Simulation summary

According to HSE06 at r2SCAN's lattice, the (H(i)–Si(Al)) defect complex in alpha-Al2O3 (No. 167) (charge 0, C1 symmetry, local vibrational mode: the 2nd highest of 3, a bend or wag of H across its bond to Si) (remark: the structure may be metastable in r2SCAN) has a harmonic wavenumber of 1177 cm-1.
According to ωB97M-V//ωB97X-D3(BJ), the gas-phase dissociative electron attachment e⁻ + Rh(MeCp)(C4H6) → Rh(C4H6)⁻ + MeCp (ligand: butadiene) (remark: not checked against measurements; a ground state's spin is unsure) has a thermochemical threshold energy at 0 K of 3.84 eV.
According to DD-PBE0, one absorbed water molecule (undissociated or split into a hydroxyl pair) in an amorphous oxide with cation ratio In:Ga:Zn = 1:3:6 (remark: a learned potential made the glass; not checked against measurements, and a related check on crystals missed) has a standard deviation over sites beside voids of the energy as two hydroxyls less that as the whole molecule of 0.36 eV.
According to DFT-r2SCAN, the oxygen vacancy complexed with hydrogen in the vicinity of the interface of amorphous Al2O3 with bixbyite-type In2O3(001) (1.2 Å into the amorphous Al2O3 from interface 1) (remark: one site in one model; a lower structure may be missing; the passivant doesn't stay bonded at the defect; includes a wider rearrangement of the stack; its depth differs with its charge; not checked against measurements) has a binding energy (positive if bound) relative to interstitial H 4.9 Å into the amorphous Al2O3 (Fermi level at the VBM of bixbyite In2O3) of 0.64 eV and a binding energy (positive if bound) relative to interstitial H 4.9 Å into the amorphous Al2O3 (Fermi level at the CBM of bixbyite In2O3) of 0.64 eV.
According to HSE06 on r2SCAN geometries, a Zn atom (bonded to 4 O; 3.29 Å from the defect) at interstitial H (charge -1; as H on metal; nearest metals In at 1.9 Å, Zn at 2.1 Å, Ga at 2.1 Å, Zn at 2.3 Å and In at 3.1 Å) in InGaZnO4 (amorphous) (remark: such values missed their lab check; a learned potential made the glass; usually not the lowest form at this charge) has a quadrupole coupling C_Q of ⁶⁷Zn of -33.2 MHz.
At the DFT-PBEsol level, the RuSi(110) (CsCl-type) / TaN(111) (rock-salt, 7 atomic layers, Ta-terminated) / RuSi(110) (CsCl-type) stack (listed from the bottom up, matched at 8:11:8 surface cells, strained by up to 3.6%, each crystal's close-packed rows turned from the last one's by 8° then 8°) (remark: the same calculation in r2SCAN missed its lab check; an idealized interface) shows a work of adhesion (between the TaN and the upper RuSi) of 4.42 J/m².
According to transition-state theory on ωB97M(2)//PBE0-D3(BJ) with Lindemann falloff, the gas-phase reaction Ir(acac)3 → Ir(acac)2(CH3) + CH3C(O)CHCO (acac: acetylacetonate) (remark: the same calculation in ωB97M-V missed its lab check on main-group rates; a bond opens before this saddle, over an unknown barrier) has a log10 of an upper bound on the rate constant in s⁻¹ (300 °C, in 100 Pa of N2) of -19.3.
At the rev-vdW-DF2 level, Ti(N(CH3)2)2(NH)Cl2 adsorbed on N/Ti-terminated TiN(100) (remark: this method missed its lab check) shows a formation energy (against Ti(s), CH4(g), NH3(g), HCl(g) and H2(g)) of -3.70 eV.
At the DFT-HSE06 level, the (F(i)–Zn(Si)) defect complex in diamond cubic Si (charge 0, spin 1/2, about Cs symmetry, nucleus: Si with 1 Zn at 2.32 Å and 3 Si at 2.32 to 2.35 Å, 4.12 Å from the atom with the most spin, mean of 2 alike) shows a net spin on the atom (in its Voronoi cell) of 0.046 electrons, a net s spin on the atom (in its PAW sphere) of 0.002 electrons, a net p spin on the atom (in its PAW sphere) of 0.018 electrons and a net d spin on the atom (in its PAW sphere) of 0.002 electrons.
According to transition-state theory on ωB97M-V//r2SCAN+rVV10, tetrakis(dimethylamido)zirconium adsorbed on methylated amorphous SiO2 with 2.8 Si-CH3/nm² and 1.4 OH/nm² (model of SiOCH) (1.45 nm² cell, gas at 10 Pa) (remark: not checked against measurements; one patch of a glass that a learned potential made; the slab may have a lower form) has a log10 of the equilibrium fractional coverage by the intact molecule, ignoring reactions (250 °C) of -6.2.
According to optB88-vdW//rev-vdW-DF2, the reaction CO2* → CO* + O* on Mo(110) (remark: the same calculation in rev-vdW-DF2 missed its lab check) has an activation barrier from the adsorbed reactant of 0.24 eV and an energy of the transition state relative to the gas-phase reactant of -1.30 eV.
At the CCSD(T)//ωB97X-D3(BJ) level, the gas-phase dissociative electron attachment e⁻ + AlH2(NMe2) → AlH(NMe2) + H⁻ (remark: not checked against measurements) shows a thermochemical threshold energy at 0 K of 2.93 eV.
At the HSE06-D3(BJ)//r2SCAN+rVV10 level, an inhibitor layer of acetylacetone (enol) (bound by Hacac + OH* → C5H7O2* + H2O) on model of the native oxide film on cobalt, wurtzite CoO(0001) with bridging OH at a surface density of 5.7 nm⁻² (1.40 nm² cell) (remark: r2SCAN+rVV10 missed its lab check on layers' densities and losses) shows a reaction energy per added molecule (from 0 to 0.7 per nm²) of -0.86 eV, a reaction energy per added molecule (from 0.7 to 1.4 per nm²) of -0.85 eV, a reaction energy per added molecule (from 1.4 to 2.1 per nm²) of -0.90 eV, a reaction energy per added molecule (from 2.1 to 2.8 per nm²) of -0.62 eV and a reaction energy per added molecule (from 2.8 to 3.6 per nm²) of 0.35 eV.
At the harmonic transition-state theory on r2SCAN+rVV10//rev-vdW-DF2 level, the reaction Al(N(CH3)3)* → Al* + N(CH3)3* on Al-terminated γ-TiAl(110) (remark: the same calculation in rev-vdW-DF2 missed its lab check on barriers; the energy of spin polarization is rev-vdW-DF2's; the slab's lower magnetic state isn't used) shows a log10 of the forward rate constant in s⁻¹ (200 °C) of 2.4, a log10 of the forward rate constant in s⁻¹ (300 °C) of 4.3, a log10 of the forward rate constant in s⁻¹ (400 °C) of 5.7 and a log10 of the backward rate constant in s⁻¹ (300 °C, per site at unit coverages) of 7.4.
According to HSE06 on r2SCAN geometries, an In atom (neighbours O at 2.06, 2.07, 2.13, 2.14 and 2.24 Å; nearest metal In at 3.18 Å; 4.23 Å from the defect) at an O vacancy (charge +1; the missing O was bonded to 2 In and 1 Zn; nearest metals In at 1.5 Å, In at 2.5 Å, Zn at 2.7 Å, Ga at 3.2 Å and In at 3.5 Å) in amorphous In-Ga-Zn oxide (In:Ga:Zn = 3:1:1) (remark: a learned potential made the glass; this form is never the stable one in HSE06) has a net s spin on the atom (in its PAW sphere) of 0.001 electrons, a net p spin on the atom (in its PAW sphere) of 0.000 electrons and a net d spin on the atom (in its PAW sphere) of 0.000 electrons.
At the r2SCAN with semicore states level, a Ga atom (bonded to 6 O at 1.91 to 2.12 Å) in amorphous ternary oxide containing indium and gallium in a mole ratio of 1 to 1 (defect-free, quenched sample 2) (remark: such values missed their lab check; a learned potential made the glass) shows a quadrupole coupling C_Q of ⁷¹Ga of 8.4 MHz.
At the DFT-HSE06 level, tetragonal (P42/nmc) ZrO2 with Gd on 12.5% of the cation sites, Ce on 6.25% of the cation sites and compensating vacancies on 3.12% of the O sites (stress-free, one quasi-random Zr26Gd4Ce2O62 cell) (remark: not checked against measurements; the tetragonal cell is distorted, and is tetragonal only on average) shows a mean optical permittivity of 4.62.
According to r2SCAN with HSE06 band edges, the Mo(Si) defect in 4H-SiC (on the 2a site with 4 C neighbours at a mean 1.88 Å) has a zero phonon line (electron capture at charge +1) of 1.77 eV, a relaxation energy (electron capture at charge +1) of 0.30 eV, a mean phonon energy (electron capture at charge +1) of 93 meV, a lower bound on the Huang Rhys factor (electron capture at charge +1) of 3.2, a classical barrier to nonradiative capture (electron capture at charge +1) of 1.81 eV and an emission width at 300 K (electron capture at charge +1) of 0.40 eV.
According to DFT-HSE06, interstitial Mg diffusion in HfO2 (No. 29) (path: the lowest for long-range travel along one line, charge +2) (remark: not checked against measurements) has a lowest principal value of the saddle's elastic dipole less the ground state's orientation average (positive if it expands the crystal) of -15.3 eV, a middle principal value of the saddle's elastic dipole less the ground state's orientation average (positive if it expands the crystal) of -3.1 eV and a highest principal value of the saddle's elastic dipole less the ground state's orientation average (positive if it expands the crystal) of 11.5 eV.
At the ωB97M-V/C-PCM//B3LYP-D4 level, the aqueous cleavage of the Si-O bond of Si(OSiH3)F2-OSiH3 (a cluster model of SiO2) by HF (2 further explicit waters, etchant at 1 mol/L, associative path) (remark: this method missed its lab check; rough, as its top isn't a saddle) shows a Gibbs energy barrier at 25 °C (largest rise from the reactants or any minimum reached first) of 60.3 kJ/mol and a log10 of the Eyring rate per bond in s⁻¹ (25 °C, 1 mol/L of etchant) of 2.2.
At the ωB97X-D3(BJ) level, the gas-phase ligand exchange GeH4 + SiH2Cl2 → GeH3Cl + SiH3Cl shows a reaction entropy at 298 K and 1 bar of 10.5 J/(mol K) and a zero-point contribution to the reaction enthalpy of 1.7 kJ/mol.
According to rev-vdW-DF2 on r2SCAN+rVV10 geometries, one Mo atom on free-standing pristine graphene, at 6% biaxial tension (remark: the same calculation in r2SCAN+rVV10 missed its lab check) has a binding energy (at its deepest site, against the free atom, positive if bound) of 1.44 eV and an energy relative to the free atom (at the transition state for passing through) of 2.29 eV.
At the LAK on r2SCAN geometries level, a Ga atom (neighbours O at 1.85, 1.86 and 1.91 Å; nearest metal Zn at 3.07 Å; 1.67 Å from the defect) with the most spin in its sphere at an O vacancy (charge +1; the missing O was bonded to 1 Ga and 2 Zn; nearest metals Ga at 1.7 Å, Zn at 2.0 Å, Zn at 2.1 Å, Zn at 3.0 Å and Ga at 3.5 Å) in amorphous indium gallium zinc oxide with an atomic ratio of In:Ga:Zn = 2:1:3 (remark: a learned potential made the glass; this form is never the stable one in HSE06) shows a net s spin on the atom (in its PAW sphere) of 0.107 electrons, a net p spin on the atom (in its PAW sphere) of 0.104 electrons and a net d spin on the atom (in its PAW sphere) of 0.002 electrons.
According to ωB97X-D3(BJ), the gas-phase reaction WF6 + SiH(NH2)3 → WHF5 + SiF(NH2)3 (second reactant: a molecular model of a hydride on nitride; surface modeled: silicon nitride) has a reaction entropy at 298 K and 1 bar of 36.5 J/(mol K) and a zero-point contribution to the reaction enthalpy of -0.6 kJ/mol.
According to DFT-HSE06, interstitial H near the interface of Al2O3 on GaN(0001) (3.5 Å into the GaN from interface 2, the N face, (000-1), of GaN against Al2O3, bonded to 1 N at charge +1, bonded to 3 Ga at charge -1) (remark: one site in one model; one charge is only metastable; the H stays a proton, with its electrons on the stack's own atoms; its depth differs with its charge; this method missed its lab check; includes rebonding) has a vertical level above valence band of GaN (charge 0 to +1) of 2.39 eV, a relaxation energy after the vertical transition (charge 0 to +1) of 1.79 eV and a mass-weighted displacement ΔQ between the charge states (+1/0) of 7.3 amu^½ Å.
At the r2SCAN+rVV10 level, the reaction [C6H15O3Si]* + Ru(EtCp)2 → EtCp* + [C6H15O3Si]Ru(EtCp)* (Ru(EtCp)2 = bis(ethylcyclopentadienyl)ruthenium) at a full inhibitor layer of trimethoxy(propyl)silane (bound by Si(nPr)(OMe)3 → SiC6H15O3* + ½ H2; 1.9 per nm²) on clean (0001) facet of Ru (1.57 nm² cell) shows a Bader charge of the reacting O atom at the transition state of -1.37 e.
At the r2SCAN+rVV10 on rescaled r2SCAN geometries level, F trapped at a vacancy of Hf in HfN (Fm-3m) (F next to 3 Hf and 4 N) (remark: not checked against measurements) shows a binding energy of interstitial F to the vacancy (positive if they attract, without zero-point energy) of 1.56 eV and a binding energy of interstitial F to the vacancy (positive if they attract, with zero-point energy from r2SCAN) of 1.59 eV.
According to ωB97M-V/C-PCM//B3LYP-D4 with no outer waters and a literature proton hydration energy, the aqueous deprotonation step [WO3(OH)]⁻ → [WO4]²⁻ + H⁺ (remark: the same calculation in ωB97M-V/SMD missed its lab check) has a pKa at 25 °C of 11.6.
At the optB88-vdW on rev-vdW-DF2 geometries level, an ordered monolayer of the sulfonic acid C12H26O3S (R-SO3H → RSO3* + ½ H2, R = dodecyl) on clean Co(0001) single-crystal surface (3.81 molecules per nm², 1 per cell) (remark: not checked against measurements) shows a reaction energy per molecule (from the uncoated surface and the gas, negative if favourable) of -2.69 eV.
At the PBE0-D3(BJ)//ωB97X-D3(BJ) level, gaseous Si(SiH3)F (name: fluoro(silyl)silicon) (remark: not checked against measurements) shows a vertical electron affinity of 1.26 eV, an adiabatic electron affinity of 1.44 eV and an anion vertical detachment energy of 1.59 eV.
At the r2SCAN+rVV10 level, a 180° ferroelectric domain wall lying in the (11-20) plane of wurtzite BeO (the armchair inversion boundary, at +2% biaxial strain across the polar axis) shows a mean bond length of Be (inside a domain) of 1.661 Å, a mean bond length of Be (at the wall) of 1.655 Å and a mean bond length of Be (at the moving wall's transition state) of 1.650 Å.
According to transition-state theory on RPBE//r2SCAN+rVV10, the etch step *Ti + *OH + HF(g) → *Ti-F + H2O(g) (HF turning OH into H2O; once the site has reacted with 1 HF) on bare anatase TiO2(101) (1.16 nm² cell) (remark: not checked against measurements; the barrier may be largely the molecule's release from another site; the products lie above the transition state) has a log10 of the rate of crossing the barrier in s⁻¹ (from the gas at 1 Torr, per free site, 600 °C) of 1.9 and a log10 of the rate constant of crossing the barrier in s⁻¹ (from the adsorbed state, 25 °C) of 8.4.